Calculated properties

In2Ga3P3S3 [Pmm2, No. 25]; r2SCAN; bulk modulus K: 51 GPa
Y5PtBi2 [Pnma]; r2SCAN+rVV10; bulk modulus K: 64 GPa